First-principles data

DD-PBE0 on HSE06 geometries run on wurtzite AlN (P63mc), Li on Al's site next to Zn on Al's site, charge 0, spin 3/2, about Cs symmetry, nucleus: Al with 4 N at 1.86 to 1.89 Å, 3.82 Å from the atom with the most spin, mean of 2 alike (remark: the isotropic part lacks core polarization) finished: isotropic component of the aluminum-27 hyperfine interaction = -8.76 MHz, ²⁷Al dipolar hyperfine coupling b (A∥ = a_iso + 2b) = 0.33 MHz
DD-PBE0 on HSE06 geometries run on theta-Al₂O₃, Mg_{Al}–Mg_{Al} complex, charge 0, spin 1, on the Al site with 6 O at a mean 1.93 Å and the Al site with 6 O at a mean 1.93 Å, about Ci symmetry, nucleus: Al with 6 O at 1.87 to 1.96 Å, 1.96 Å from the atom with the most spin, mean of 2 alike (remark: the isotropic part lacks core polarization) finished: isotropic component of the aluminum-27 hyperfine interaction = -7.76 MHz, ²⁷Al dipolar hyperfine coupling b (A∥ = a_iso + 2b) = 0.58 MHz